Computed values

W(110) (clean surface), pentanenitrile adsorbed, slab cell with a surface area of 1.13 nm² by r2SCAN+rVV10 => adsorption-induced dipole moment per cell, positive if its positive end points away from the surface 0.43 e Å, change in work function upon adsorption -0.69 eV, vibrational zero-point term in the adsorption energy -0.03 eV, adsorption entropy ΔS_ads at 250 °C and 1 bar, harmonic approximation -206 J/(mol K)
polar orthorhombic (Pca21) Hf0.5Zr0.5O2 with Cd on 9.38% of the cation sites and compensating vacancies on 4.69% of the O sites, stress-free, one quasi-random Zr15Hf14Cd3O61 cell, single domain, axis 1 the long one and 3 along the polarization as counted from fluorite by DFT (PBEsol) (remark: not checked against measurements; the polar phase is strongly distorted; a more distorted form of the stress-free polar phase is lower; functionals disagree widely) => d33 -1.5 pm/V, piezoelectric strain coefficient d33,f of a laterally clamped film, along c -1.17 pm/V
interstitial nitrogen at the (101) twin boundary in NiSi (MnP structure type), one impurity atom per 1.01 nm² by DFT (PBEsol) (remark: not checked against measurements) => E_seg at the most stable site, relative to a bulk NiSi interstitial site (negative = bound) -1.12 eV
non-crystalline In–Ga–Zn oxide with [In]:[Ga]:[Zn] = 3:1:1, O atom (bonded to 4 In; 2.83 Å from the defect) at an O vacancy holding one H (charge -1; as H on metal; the missing O was bonded to 3 In; nearest metals In at 1.8 Å, In at 2.0 Å, In at 2.5 Å, Zn at 2.6 Å and In at 3.6 Å) by LAK on r2SCAN geometries (remark: such values missed their lab check; a learned potential made the glass; metals trap two of the electrons, and in HSE06 such forms are almost never as stable as charge +1) => ¹⁷O QCC (C_Q) 3.25 MHz
diamond (carbon), Au_C center, 1×10^20 uncharged defects per cm³, each with 3 unpaired electrons by HSE06 (partly with r2SCAN force constants) + T-matrix and Boltzmann transport (remark: the same calculation in r2SCAN missed its lab check; leaves out scattering by the defect's spin or reorientation; from a small supercell, whose images affect the defect strongly) => relative lowering of the 300 K lattice thermal conductivity 81 %, excess thermal resistivity at 300 K 1.6 m K/kW
Rh2Si in Pnma, (101) slab, outer planes as cut: Si/Rh/Rh/Rh at depths of 0.0/0.2/0.5/0.7 Å, number 2 by rising energy of 2 such terminations, which differ deeper down, axes: 5.5 × 3.9 × 7.4 Å by optB88-vdW//rev-vdW-DF2 (remark: not checked against measurements) => surface energy γ 2.23 J/m^2
non-crystalline In–Ga–Zn oxide with [In]:[Ga]:[Zn] = 3:1:2, O atom (bonded to 2 In and 2 Zn; 3.28 Å from the defect) at an O vacancy (charge +2; the missing O was bonded to 1 In, 1 Ga and 2 Zn; nearest metals Zn at 2.3 Å, In at 2.7 Å, Zn at 2.7 Å, Ga at 2.9 Å and Ga at 3.3 Å) by LAK on r2SCAN geometries (remark: such values missed their lab check; a learned potential made the glass) => ¹⁷O QCC (C_Q) -2.13 MHz
the gas-phase ion-pair formation e⁻ + CMe4 → tBu⁺ + CH3⁻ + e⁻, parent molecule: neopentane by B2GP-PLYP-D3(BJ)//ωB97X-D3(BJ) (remark: not checked against measurements) => Eth (thermochemical, 0 K) 10.32 eV
gas-phase dissociative ionization e⁻ + HiPr-fmd → iPr-fmd + H⁺ + 2 e⁻, parent molecule: N,N'-diisopropylformamidine by B2GP-PLYP-D3(BJ)//ωB97X-D3(BJ) (remark: this method's mean absolute error is over its lab check's limit) => Eth (thermochemical, 0 K) 17.69 eV
SiH4 adsorbed on bare NiAl(110), coverage 1.08 per nm², intact by r2SCAN+rVV10 (remark: partly dissociated, with a bond stretched by over 18%) => adsorption-induced deformation energy of the surface 0.45 eV, molecular deformation energy on adsorption 2.07 eV, adsorbate-slab interaction energy, excluding deformation energies -3.70 eV, nonlocal dispersion component of E_ads -0.23 eV, ΔE_ZPE on adsorption -0.01 eV, highest harmonic wavenumber of the adsorbate 2160 cm-1
InGaZnO4 with an amorphous structure, Zn atom (bonded to 4 O; to 3 O without the defect; 3.12 Å from the defect) at interstitial H (charge -1; as a hydroxyl; nearest metals Ga at 2.4 Å, In at 2.5 Å, In at 2.7 Å, In at 2.9 Å and In at 3.1 Å) by r2SCAN meta-GGA (remark: such values missed their lab check; a learned potential made the glass; metals trap two of the electrons, and in HSE06 such forms are almost never as stable as charge +1; includes a lasting rearrangement of the glass) => ⁶⁷Zn NMR quadrupolar coupling parameter C_Q 18.9 MHz, quadrupole asymmetry parameter η 0.80
cubic yttrium sesquioxide in Ia-3, Ag_i center by HSE06 hybrid DFT (remark: a lower state may be missing; the carriers may be the host's own; this method missed its lab check on levels) => zero-phonon line energy E_ZPL for capture of an electron by the defect with charge +2 4.79 eV, Franck-Condon shift dFC for capture of an electron by a center of charge +2 1.19 eV, average vibrational quantum for electron capture by a centre of charge +2 60 meV, Huang–Rhys factor (lower bound) for electron capture in the +2 charge state 19.7, classical electron capture barrier ΔEb (initial charge +2) 2.71 eV, emission maximum assuming radiative electron capture by a center of charge +2 3.60 eV
the gas-phase dissociative electron attachment e⁻ + Zr(iPr)(OMe)3 → Zr(OMe)3 + iPr⁻ by ωB97M-V//ωB97X-D3(BJ) (remark: not checked against measurements) => Eth (thermochemical, 0 K) 2.95 eV
otherwise clean Si(001)-2×1, band of the bend of GeH bonded to three Si (2 modes per cell) at the reacting site before the step Cl* + H* → HCl(g) (at the two atoms of one dimer (Si-Cl and Ge-H)), 2.4 nm² cell by r2SCAN+rVV10 => harmonic wavenumber of the lowest mode in the band 556 cm-1, upper end of the band's harmonic frequency range 563 cm-1
the reaction Si2H6* → SiH3SiH2* + H* on Si-terminated C54-TiSi2(111) precovered with 4.4 CH3CH(CH3)O per nm², 1.36 nm² cell by harmonic transition-state theory on optB88-vdW//rev-vdW-DF2 (remark: the same calculation in rev-vdW-DF2 missed its lab check on clean surfaces' barriers; the surface itself rearranges; the layer rearranges into a higher form than its reference, and a lower one may exist; an adsorbed state may be short-lived; the layer has a lower arrangement that the search missed; counts from the reactant's rearranged layer; the top may be too high, as its layer is in a higher form than the reactant's; the search may have missed a lower arrangement of the layer; the barrier may be far too high, as the top wasn't joined to the reactant; no saddle, as the path falls straight to the products; further bonds break past the saddle) => log10 of the backward rate constant in site⁻¹ s⁻¹ at 300 °C and unit coverages 4.6
amorphous In-Ga-Zn oxide (In:Ga:Zn = 4:2:3), Ga atom (with a share of the trapped electrons; neighbours O at 1.86, 1.89 and 1.90 Å; nearest metal In at 2.69 Å; 1.5 Å from the defect) at an O vacancy (charge 0; the missing O was bonded to 1 In, 1 Ga and 1 Zn; nearest metals Ga at 1.5 Å, In at 1.7 Å, Zn at 2.3 Å, In at 3.2 Å and Zn at 3.4 Å) by HSE06 on r2SCAN geometries (remark: such values missed their lab check; a learned potential made the glass; the sign means little, as η is near 1) => nuclear quadrupole coupling constant C_Q of ⁷¹Ga 12.8 MHz, quadrupole asymmetry parameter η 0.98
ZnO:Sc (P63mc, [Sc] = 2.6×10²¹ cm⁻³, 6.25% of Zn sites), periodically repeated neutral dopants, lattice constants fixed at the undoped r2SCAN values, no SOC by HSE06 on r2SCAN geometries (remark: not checked against measurements) => Fermi velocity relative to that of the undoped band, corrected for supercell zone folding 1.02, Bloch character of the unfolded band at the Fermi energy 97 %, projection of the band onto Sc atoms at the Fermi surface 2.3 %, projected weight of the undoped band on the atom to be replaced, at the Fermi surface 2.7 %
subsurface interstitial N under the Ru(0001) surface, 1.7 N atoms/nm², most stable site 2.15 to 4.3 Å deep by RPBE on rescaled rev-vdW-DF2 geometries (remark: the same calculation in rev-vdW-DF2 missed its lab check on pure metals) => ΔE_abs for NH3(g) → N(abs) + 3/2 H2(g) (negative if exothermic) 3.14 eV, relative energy vs. surface N 3.14 eV
uncovered MgO (100) crystal face, etch step *OH + *OH → *O + H2O(g) (H2O forming from OH and a neighbouring OH; once the site has reacted with 2 HF), 1.41 nm² slab model by r2SCAN+rVV10 (remark: the saddle covers only a later part of the step) => out-of-plane dipole change per cell at the transition state (relative to the surface before reaction, positive outwards) 0.08 e Å
Si substituting for Sc at the Σ11 (113)[1-10] symmetric tilt grain boundary in L12 Al3Sc, solute coverage 1.81 atoms/nm² by LAK + Landauer transport (remark: the same calculation in r2SCAN missed its lab check on pure metals' clean boundaries; the solute changed the boundary's structure; may not be converged) => solute contribution to the specific grain boundary resistance -0.25 fΩ m², RA product 1.53 fΩ m², average probability of electron reflection 46.6 %, ballistic Landauer conductance per unit area 0.3050 ×10¹⁵ S/m²
coincidence interface of Ru(0001) with β-Si3N4(0001), commensurate 25:3 interface supercell, rotated 30°, Si3N4 strained 2.6%/2.6% by r2SCAN meta-GGA (remark: this method missed its lab check; an idealized interface) => Wad 2.63 J/m^2
a Si dangling bond (backed by three N) with P in place of the Si near the interface of Si3N4 on the polar faces of GaN, 1.0 Å into the amorphous Si3N4 from interface 2, the N face, (000-1), of GaN against Si3N4 by r2SCAN meta-GGA (remark: one site in one model; one charge is only metastable; the glass itself may hold the carrier; the same calculation in HSE06 missed its lab check) => thermodynamic charge transition level ε(0/-1) referenced to the GaN valence band maximum 2.52 eV
aqueous [InCl(OH)(H2O)4]⁺, octahedral, singlet by ωB97M-V/SMD//B3LYP-D4 with no outer waters => energy of the highest occupied molecular orbital -10.775 eV, ε_LUMO (orbital may be diffuse) 0.032 eV, gas-to-solution transfer energy (continuum solvent model) -368.7 kJ/mol, μ about the COM 8.25 D
aqueous cleavage of the Si-H bond of SiH(SiH3)2-H (a cluster model of silicon) by HF2⁻ with NH4⁺, associative reaction path, 1 M etchant as a preformed complex, 3 added explicit waters by r2SCAN-D4/SMD//B3LYP-D4 (remark: this method missed its lab check) => effective activation Gibbs energy at 25 °C (maximum rise above the lowest preceding minimum, reactants included) 75.0 kJ/mol, log10 of the per-bond transition state theory rate in s⁻¹ at 25 °C with 1 M preformed etchant complex -0.4